Calculated properties

revPBE predicts that Al$_{2}$GaInO$_{6}$ [Cm] has an effective mass of electrons of 0.28 m_0.
optB86b-vdW gives Rb2TaNbO6 [I4mm] (remark: doubtful) an effective mass of electrons of 0.51 m_0.
PBE+D3(BJ) gives ordered Mo$_{0.25}$W$_{0.75}$O$_{2}$ [P$\bar{6}$m2] an effective mass of electrons of 0.65 m_0.
LDA gives TiZrO4 [P21] (remark: doubtful) an effective mass of electrons of 1.78 m_0.
PBE gives Si3GeCSn [P1] an effective mass of electrons of 0.23 m_0.
rev-vdW-DF2 predicts that a 2D sheet of ordered ZrS$_{0.5}$Se$_{1.5}$ [Cm] (2-layer) has an effective mass of electrons of 0.40 m_0.
LAK predicts that rocksalt rubidium fluoride [Fm$\bar{3}$m] has an effective mass of electrons of 0.47 m_0.
PBEsol+D3(BJ) gives In4TeSe2S [Pm] an effective mass of electrons of 0.08 m_0.
PBE+D3(BJ) predicts that ordered W$_{0.5}$Mo$_{0.5}$Se$_{2}$ [Cc] (remark: doubtful) has an effective mass of electrons of 0.52 m_0.
PBEsol predicts that SnHfSi$_{2}$O$_{8}$ [Immm] has an effective mass of electrons of 0.35 m_0.
PBEsol predicts that VCu$_{3}$Se$_{3}$S [R3m] has an effective mass of electrons of 1.51 m_0.
PBE predicts that Zn$_{2}$Be$_{2}$Se$_{3}$Te [Pmm2] has an effective mass of electrons of 0.18 m_0.
PBEsol predicts that ordered Sn$_{0.5}$Si$_{0.5}$O$_{2}$ [P2$_{1}$] has an effective mass of electrons of 0.53 m_0.
LDA gives a 2D sheet of Ge$_{4}$NF$_{4}$Cl [Cm] (1L nanosheet) an effective mass of electrons of 2.19 m_0.
r2SCAN+D4 gives a 2D sheet of ordered Sb$_{2}$Se$_{1.5}$Te$_{1.5}$ [C2/m] (2-layer) an effective mass of electrons of 0.11 m_0.
PBEsol gives In$_{2}$Al$_{4}$PAs$_{5}$ [Pm] an effective mass of electrons of 0.10 m_0.
PW91 predicts that Al$_{4}$Ga$_{2}$As$_{3}$Sb$_{3}$ [Pm] has an effective mass of electrons of 0.06 m_0.
PBE+D3(BJ) predicts that HfS$_{3}$ (hafnium trisulfide) [P2$_{1}$/m] has an effective mass of electrons of 0.64 m_0.
PBE predicts that TiSiO$_{4}$ (titanium orthosilicate) [Cmmm] has an effective mass of electrons of 0.83 m_0.
r2SCAN gives Al$_{3}$InMg$_{2}$O$_{8}$ [Cm] an effective mass of electrons of 0.35 m_0.
LDA gives a 2D sheet of ZnPtO$_{2}$ [P4/nmm] (1L nanosheet) an effective mass of electrons of 0.17 m_0.
rev-vdW-DF2 predicts that Y4Sc2AlInN8 [P1] has an effective mass of electrons of 0.42 m_0.
r2SCAN+D3(BJ) gives Mg$_{3}$ICl$_{5}$ [P31m] an effective mass of electrons of 0.37 m_0.
r2SCAN+SOC gives Cs$_{2}$PtF$_{6}$ (cesium hexafluoroplatinate(IV)) [Fm$\bar{3}$m] an effective mass of electrons of 2.73 m_0.